First-principles data

| compound | space group | experiment | theory | remark | result |
|---|---|---|---|---|---|
| SiB6 | R-3m, #166 | - | r²SCAN | - | Curie temperature 30 K; mean field temperature 180 K; Curie Weiss temperature 180 K; magnon bandwidth 375 meV |
| RuNi3La2As4 | P-4m2, #115 | - | r²SCAN | - | Curie temperature 102 K; magnon bandwidth 460 meV |
| AlFe5Zr4 | P4/mmm, #123 | - | r²SCAN | - | Curie temperature 621 K; mean field temperature 794 K; Curie Weiss temperature 561 K; magnon bandwidth 432 meV |
| FeMn2V3 | P4/mmm, #123 | - | r²SCAN | may be wrong, to judge by measurements | Curie temperature 2600 K; mean field temperature 3440 K; Curie Weiss temperature -6030 K; magnon bandwidth 908 meV; spin wave stiffness 11600 meV Å²; exchange stiffness 68 pJ/m |
| Mn3Zr3Ge2Si | P-62m, #189 | - | r²SCAN | - | Curie temperature 553 K; mean field temperature 792 K; Curie Weiss temperature 792 K; magnon bandwidth 287 meV; spin wave stiffness 628 meV Å²; exchange stiffness 14 pJ/m |
| EuAu2 | Imma | - | r²SCAN+U | - | Curie temperature 25 K |
| SrEuPBr | R3m | - | r²SCAN+U | - | Curie temperature 1.9 K; mean field temperature 3.7 K; Curie Weiss temperature 3.7 K; magnon bandwidth 0.43 meV; spin wave stiffness 0.45 meV Å²; exchange stiffness 0.01 pJ/m |
| RbPbMn2Br8 | P-3 | - | r²SCAN | - | Curie temperature 190 K; mean field temperature 224 K; Curie Weiss temperature 224 K; spin wave stiffness 247 meV Å²; exchange stiffness 2.3 pJ/m |
| Zn13Eu | Fm-3c, #226 | Curie-Weiss temperature 18 K (NaZn13 type) | r²SCAN+U | - | Curie temperature 4.7 K; mean field temperature 5.6 K; Curie Weiss temperature 5.6 K; magnon bandwidth 0.84 meV |
| PtMn2Zr6 | Immm, #71 | - | r²SCAN | - | Curie temperature 395 K; mean field temperature 714 K; Curie Weiss temperature 713 K; magnon bandwidth 294 meV; spin wave stiffness 941 meV Å²; exchange stiffness 5.0 pJ/m |
| Ga2EuAs2O7 | R32, #155 | - | r²SCAN+U | - | Curie temperature 0.56 K; mean field temperature 0.93 K; Curie Weiss temperature 0.93 K; magnon bandwidth 0.10 meV; spin wave stiffness 0.21 meV Å²; exchange stiffness 0.00 pJ/m |
| BiNi6Y12 | Im-3, #204 | - | r²SCAN | - | Curie temperature 5.8 K; mean field temperature 7.3 K; Curie Weiss temperature 7.3 K; magnon bandwidth 23 meV |